Calculated properties

We ran r²SCAN on Cl at an interstitial site in amorphous In-Zn oxide (In:Zn = 2:1 at. ratio) (where the charge -1 state is a chloride ion with Cl bound to one Zn at 2.43 Å and one In at 2.55 Å, Fermi energy at the conduction band edge, relative to half a Cl2 molecule) (remark: a learned potential made the glass; not checked against measurements; one site in one model) and found that its E_form, charge state -1 is -0.41 eV. We ran CCSD(T)//ωB97X-D3(BJ) on gaseous BH3(NHMe2) (name: (dimethylamine)trihydridoboron) (remark: not checked against measurements) and found that its vertical IP is 10.46 eV and its adiabatic IP is 8.94 eV. When a neutral C atom on N's site in InN (0001) surface, 2×2, In adatoms, otherwise adsorbate-free (surface cell area 1.30 nm²) is calculated with HSE06-D3(BJ)//r2SCAN+rVV10 (remark: r2SCAN+rVV10 missed its lab check; its electronic state is in doubt; the polar slab has an unscreened field), the segregation energy to the 4th atomic layer from the 6th (negative = energetically favored) is -0.20 eV. We ran LAK on r2SCAN geometries on heavily doped Ge (Fd-3m) with B substituting for 0.463% of the host atoms (2.0×10²⁰ cm⁻³) (periodically repeated neutral dopants, lattice constants fixed at the undoped r2SCAN values, no SOC, L-point conduction band edge) (remark: the same calculation in HSE06 missed its lab check) and found that its computed band-gap change ΔE_g for jellium hole doping of the pure host to the same carrier concentration is 0.001 eV, its optical gap widening in a charged cell of the undoped host with as many holes and a uniform negative background is 0.282 eV, its hole optical effective mass (undoped host, same hole concentration, jellium background) is 0.268 mₑ and its unscreened plasma energy of the pristine host with as many holes and a uniform compensating background charge is 1.02 eV. When the Σ17 (223)[1-10] symmetric tilt grain boundary in CsCl-type NiAl is calculated with r²SCAN, the closest Al-Al approach is 2.65 Å, the minimum Al-Ni distance is 2.27 Å and the closest Ni-Ni approach is 2.37 Å. When an O atom (bonded to 1 In, 1 Ga and 1 Zn; 2.39 Å from the defect) at an O vacancy holding one H (charge -1; as H on metal; the missing O was bonded to 2 Ga and 2 Zn; nearest metals Zn at 1.3 Å, Zn at 1.6 Å, Ga at 2.3 Å, In at 2.8 Å and Ga at 3.2 Å) in amorphous InGaZnO4 (cooled at 3 K/ps) is calculated with r²SCAN (remark: such values missed their lab check; a learned potential made the glass; it may ionize in a larger cell; metals trap two of the electrons, and in HSE06 such forms are almost never as stable as charge +1), the ¹⁷O quadrupolar coupling constant C_Q is -3.85 MHz and the asymmetry parameter η of the electric field gradient tensor is 0.30. We ran HSE06-D3//r2SCAN+rVV10 on SiH2 adsorbed on bare α-Al2O3(0001) (coverage 0.73 per nm², reacted: split into Si (on O) and 2 × H (on Al), 2 Si-H bonds opened) (remark: not checked against measurements; other products may be lower) and found that its reactive adsorption energy relative to the gas-phase molecule (negative = exothermic) is -3.63 eV. We ran transition-state theory on rev-vdW-DF2//r2SCAN+rVV10 on H2 adsorbed on amorphous Si3N4 with 4.3 NH2 and 4.3 NH per nm², carrying the product of Ru(dmbd)(CO)3 → Ru(dmbd)(CO)2* + CO (surface cell area 1.16 nm², p = 10 Pa) (remark: not checked against measurements; one patch of a glass that a learned potential made; the slab has a lower form) and found that its log10 θ_eq of the intact molecule at 250 °C, neglecting reactions is -8.0. We ran rev-vdW-DF2//r2SCAN+rVV10 on the reaction I(g) → I(surface) on I/Al(110) with 13.3 I atoms nm⁻² adsorbed on the originally clean surface (surface unit cell of 0.90 nm²) (remark: r2SCAN+rVV10 missed its lab check; a rebuilt layer, which a real surface needn't reach) and found that its mean ΔE_rxn from zero up to this coverage is -2.31 eV. We ran r²SCAN on a Ga atom (bonded to 5 O; to 4 O without the defect; 3.18 Å from the defect) at interstitial H (charge +1; as a hydroxyl; nearest metals Ga at 2.3 Å, Ga at 2.6 Å, Ga at 2.7 Å, Ga at 2.8 Å and Ga at 2.9 Å) in glassy Ga2O3 (remark: such values missed their lab check; a learned potential made the glass; includes a lasting rearrangement of the glass) and found that its ⁷¹Ga quadrupolar coupling constant C_Q is 22.0 MHz and its asymmetry parameter η of the electric field gradient tensor is 0.55. When SiHCl3* → SiHCl2* + Cl* on W(110) is calculated with harmonic transition-state theory on RPBE//rev-vdW-DF2 (remark: it probably has a faster way to split; the saddle is mainly another motion than the bond's breaking), the lg(k_rev/s⁻¹) at 300 °C, site-normalised, unit coverages is -12.8 and the common logarithm of the reaction probability per molecule striking the surface from the gas at 300 °C is -10.7. We ran BEEF-vdW on rescaled rev-vdW-DF2 geometries on a layer of atomic F on the Si-terminated CoSi2(111) surface (F at a coverage of 4.0 × 10¹⁸ atoms m⁻²) (remark: the same calculation in rev-vdW-DF2 missed its lab check on pure metals; the thin clean slab is slightly more stable with its upper planes slid) and found that its mean adsorption energy per F atom (F taken from gaseous HF minus ½ H2, negative if exothermic) is -1.22 eV. We ran transition-state theory on rev-vdW-DF2//r2SCAN+rVV10 on MoCl5 adsorbed on a full inhibitor layer of acetic acid (bound by AcOH + OH* → C2H3O2* + H2O; 4.5 per nm²), less one molecule per cell, on hydroxylated monoclinic ZrO2(-111), with 4.5 bridging OH per nm² (1.33 nm² cell, gas at 10 Pa) (remark: not checked against measurements; with estimated vibrations) and found that its log10 θ_eq of the intact molecule at 400 °C, neglecting reactions is -8.4. We ran LAK on r2SCAN geometries on a Zn atom (bonded to 4 O at 1.89 to 1.98 Å) in In-Ga-Zn oxide (amorphous, 10:1:1 metal atomic ratio) (defect-free, melt-quenched sample 3) (remark: such values missed their lab check; a learned potential made the glass) and found that its ⁶⁷Zn quadrupolar coupling constant C_Q is -16.1 MHz. When CCHCHCHO* → CCHCHCO* + H* on Ru(10-11) is calculated with rev-vdW-DF2, the r(C···H) of the scissile bond in the transition structure is 1.44 Å, the imaginary frequency of the transition state (magnitude, rigid slab) is 679 1/cm, the net Bader charge of the adsorbate at the transition state is -1.20 e and the ZPE correction to E_a,fwd is -0.14 eV. When Ti2Ga3 (space group P4/m) (relaxed using the r2SCAN functional) is calculated with r2SCAN + Boltzmann transport with a constant mean free path (remark: this method missed its lab check; the mean Hall coefficient's sign depends on the scattering that is assumed), the normal Hall coefficient at 295 K (low field along a, negative for n-type conduction) is 2.80 ×10⁻¹⁰ m³/C, the low-field ordinary Hall coefficient R_H at 295 K for B ∥ c is -1.01 ×10⁻¹⁰ m³/C and the ordinary Hall coefficient R_0 in the weak-field limit at 295 K, averaged over directions (negative for electron-like carriers) is 1.53 ×10⁻¹⁰ m³/C. When HO2⁻ binding to [Ce(HO2)(H2O)7]³⁺ in water to give [Ce(HO2)2(H2O)5]²⁺ with release of 2 H2O (ligand, in any protonation state: peroxide) is calculated with r2SCAN-D4/SMD//B3LYP-D4 with 12 explicit outer waters (remark: the same calculation in ωB97M-V/SMD missed its lab check; the method's mean absolute error on like measurements is 1.9 log units), the log K for binding at 25 °C is 12.0. We ran HSE06-D3(BJ)//r2SCAN+rVV10 on the ligand transfer F* + SiCl2(CH3)2 → Cl* + SiFCl(CH3)2, which hands Cl to a top Si atom (originally bonded to 3 O and 1 F) on α-cristobalite SiO2(101) with an F coverage of 4.9 nm⁻² (surface unit cell of 1.63 nm²) (remark: r2SCAN+rVV10 missed its lab check on barriers) and found that its barrier height measured from the adsorbed state is 1.94 eV, its energy of the TS referenced to the separated reactants is 1.49 eV, its activation energy of the reverse reaction, measured from the adsorbed products is 1.79 eV and its overall activation energy with desorption included, taken as the largest climb from any state to a later one is 1.94 eV. When electron-impact cracking of GeCl3(NC4H8) gas to GeCl3⁺ + NC4H8 + 2e⁻ (ligand: pyrrolidino) is calculated with ωB97M-V//ωB97X-D3(BJ) (remark: not checked against measurements), the thermodynamic threshold energy at 0 K is 11.52 eV. When one Al atom on free-standing graphene with a four-atom hole (one C and its three neighbours) whose 6 rim atoms each carry one H (where it lands) is calculated with r2SCAN+rVV10 (remark: this method missed its lab check), the atom-to-midplane distance of the sheet is 1.74 Å. We ran r2SCAN+rVV10 on atomic F adsorbed on TiN(111), with a full layer of NH in the places of the next N (surface coverage 1.08 /nm²) (remark: an idealized termination; a bond of the surface opens) and found that its shortest bond length between an F atom of the adsorbate and an Ti atom of the surface is 1.78 Å. When 4-atom Ag cluster on the Pt(111) surface (minimum-energy surface-parallel geometry) is calculated with r2SCAN+rVV10 (remark: the program warned about an electronic state), the shortest Ag-Ag distance in the cluster is 2.83 Å, the shortest bond length to surface Pt is 2.72 Å, the Q_Bader of the cluster is 0.79 e, the m_s of the cluster (Hirshfeld, net) is 0.0 μ_B and the cluster–support adhesion energy, E_adh (gas-phase cluster fixed in the adsorbed geometry as reference, positive for binding) is 7.94 eV. When the reaction BuSH → SBu* + H* (by S-H scission; BuSH = butanethiol) on clean, unfunctionalized surface of amorphous HfO2 (surface cell area 1.19 nm², p = 10 Pa) is calculated with transition-state theory on optB88-vdW//r2SCAN+rVV10 (remark: r2SCAN+rVV10 missed its lab check on sticking probabilities; no saddle was found; one patch of a glass that a learned potential made), the log10 of the site-normalized forward reaction rate in s⁻¹ at 250 °C, treating the reaction as irreversible is 4.4. When anatase TiO2 co-doped with 2 In and 2 Sb on Ti sites per 8 formula units (space group P2221, fully optimized lattice, most stable atomic arrangement found) is calculated with r2SCAN+rVV10 (remark: not checked against measurements), the O contribution to the valence band maximum is 0.98, the Ti-projected weight of the conduction band edge is 0.77, the O-projected weight of the conduction band edge is 0.10, the Sb-projected weight of the conduction band edge is 0.07 and the In-projected weight of the conduction band edge is 0.06.